According to PBE0-D3(BJ)//ωB97X-D3(BJ), gaseous dmap (name: 1-dimethylamino-2-propoxyl radical) (remark: this method's mean absolute error is over its lab check's limit) has an electron affinity E(optimized neutral) − E(optimized anion) of 1.62 eV.

At the HSE06 on r²SCAN+rVV10 geometries level, polar orthorhombic (space group No. 29) HfO₂ with Si on 6.25% of cation sites and uncompensated V_O on 3.12% of the O sublattice (zero pressure, single Hf₃₀Si₂O₆₂ SQS realization, uniform (no nucleation or domain walls) switching via Pbcm with through-plane O displacement past the cations) (remark: not checked against measurements) shows a polarization switching barrier of 216.8 meV per formula unit.

At the transition-state theory on r²SCAN+rVV10 level, a single Ir adatom on Ir(111) under 1.5% of biaxial compression (remark: not checked against measurements) shows a single-path hopping rate in the most favorable direction at 25 °C of 1.7e+07 s⁻¹, a single-path hopping rate in the most favorable direction at 100 °C of 1.8e+08 s⁻¹, a single-path hopping rate in the most favorable direction at 250 °C of 2.5e+09 s⁻¹ and a single-path hopping rate in the most favorable direction at 400 °C of 1.1e+10 s⁻¹.

According to RPBE on rescaled rev-vdW-DF2 geometries, Al/Sc-terminated Al₃Sc(111) with one Sc atom 4.9 Å below the surface replaced by Ru (remark: the same calculation in rev-vdW-DF2 missed its lab check on pure metals) has a substitution energy of Ru for Sc relative to bulk Ru and bulk Sc of 1.38 eV.

At the DFT-PBEsol level, the band of the Mo-O stretch of O bonded to two Hf and Mo (one mode per cell) at the reacting site after the step MoO2Cl2 → MoO2Cl* + Cl* on bare (1̄11) surface of monoclinic HfO₂ (cell covering 1.3 square nanometres) (remark: such values missed their lab check in r2SCAN+rVV10; the product may have lower forms) shows a wave number (harmonic) of 704 1/cm.

According to PBE0-D3(BJ), gaseous AuMe(CNMe) (CNMe: methyl isocyanide) has a dipole moment of 7.15 D, a HOMO energy level of -6.53 eV, a calculated HOMO–LUMO gap of 5.80 eV, an E_ZPE of 218.2 kJ mol⁻¹, a standard-state entropy at 298 K of 363 J/(mol K) and a harmonic wavenumber of the most intense infrared absorption of 2320 1/cm.

At the LAK ΔSCF on r²SCAN geometries level, an O atom (of a hydroxyl; neighbours Zn at 2.00 Å (which has 4 O), In at 2.18 Å (6 O), In at 2.26 Å (6 O); H at 1.011 Å; 1.01 Å from the defect) at interstitial H (charge +1; as a hydroxyl; nearest metals Zn at 2.3 Å, In at 2.6 Å, In at 2.7 Å, In at 2.8 Å and In at 2.8 Å) in amorphous In-Zn oxide (In:Zn = 2:1) (remark: a learned potential made the glass; without the cell's charged background, about 0.2 eV higher per unit of positive charge) shows an O 1s core-level shift (CLS) from the mean O binding energy in the pristine film of 1.40 eV.

At the hybrid DFT (HSE06) level, Hf-substituted wurtzite Al₀.₇₅Sc₀.₂₅N (cation-site fraction 12.5%) with compensating cation vacancies (cation-site fraction 4.17%) (stress-free, Al₂₈Sc₁₂Hf₆N₄₈ SQS supercell, one configuration, monodomain) (remark: not checked against measurements) shows an e33 of 3.12 C/m², an e31 of -0.63 C/m², an e15 of -0.15 C/m² and an effective piezoelectric stress coefficient e31,f of a clamped film of -2.69 C/m².

At the DFT (r2SCAN) level, a free-standing (100) nanofilm (thickness 1.07 nm) of cubic Cu (No. 225) (slab of 6 atomic layers, ordered F adlayer (7.8 atoms/nm²) on the top surface, 300 K, transport along [011], projected onto atomic spheres) shows a ballistic conductance fraction on the F adatoms of 1.5 %, a layer-resolved ballistic conductance fraction (layer 1 from the top) of 14.3 %, a layer-resolved ballistic conductance fraction (layer 2 from the top) of 14.6 %, a layer-resolved ballistic conductance fraction (layer 3 from the top) of 19.4 %, a layer-resolved ballistic conductance fraction (layer 4 from the top) of 17.0 % and a layer-resolved ballistic conductance fraction (layer 5 from the top) of 17.2 %.

At the DFT-PBEsol level, the band of the bend of GeH bonded to Ge and Si (the lower in wavenumber of 2 such; one mode per cell) at the reacting site after the step GeH3* → GeH* + H2(g) (at the two atoms of one dimer (Ge-GeH3 and Ge-H)) on otherwise H-terminated Si(001)-2×1 (cell covering 2.4 square nanometres) (remark: not checked against measurements; the product may have lower forms) shows an infrared band strength per cell for out-of-plane polarisation of 0.3 km/mol.

At the CCSD(T)//ωB97X-D3(BJ) level, the gas-phase ion-pair formation e⁻ + Ga(MeCp) → Ga⁺ + MeCp⁻ + e⁻ (remark: not checked against measurements) shows a thermodynamic energy threshold E_thr at 0 K of 7.90 eV.

According to PBE0-D3(BJ) on r²SCAN+rVV10 geometries, the reaction Hf-O + NH3 → Hf-NH2 + H-O of one molecule with one Hf-O bond in HfSiO₄ with an amorphous structure (lowest among the bonds of this kind examined) (remark: barely checked against measurements; a learned potential made the glass; probably about 0.2 eV too low, to judge by coupled cluster on molecules; the search is unsure in glasses with a metal; the attacked bond doesn't fully break) has a reaction barrier measured from the free molecule and the empty glass of -0.23 eV.

According to r²SCAN + T-matrix and Boltzmann transport, Ge on Al's site in α-Al2O3 (R-3c) (charge +1, no free-carrier scattering, averaged over directions) (remark: this method missed its lab check on dopants that give free carriers; the defect's scattering is probably a little low) has a defect density threshold for 10% suppression of κph at room temperature of 7e+19 cm⁻³.

According to RPBE//rev-vdW-DF2, the reaction SiCl3CH3* → SiCl2CH3* + Cl* on Si-terminated TaSi2(10-12) (remark: not checked against measurements) has a ΔEr (each adsorbed species calculated separately) of -0.28 eV.

According to LAK on r²SCAN geometries, an In atom (bonded to 5 O and 1 H; to 5 O without the defect; 1.93 Å from the defect) at interstitial H (charge -1; as H on metal; nearest metals In at 1.9 Å, In at 1.9 Å, Ga at 2.8 Å, Ga at 2.9 Å and In at 3.2 Å) in amorphous oxide with a metal composition of In:Ga:Zn = 4:2:3 (remark: such values missed their lab check, which had only other elements; a learned potential made the glass; usually not the lowest form at this charge) has a C_Q (e²qQ/h) of ¹¹⁵In of -171 MHz.

At the PBEsol ΔSCF on r²SCAN+rVV10 geometries level, an F atom (bonded to 3 Ru of the surface; one of 2 alike) of reacted XeF2 (split into Xe (on Ru) and 2 × F (on Ru)) on pristine Ru(0001) (θ = 0.99 nm⁻²) (remark: its lab check passed, but had no case like this; other products may be lower) shows a F 1s binding energy (referenced to the Fermi level, calibrated to one measured line) of 683.29 eV.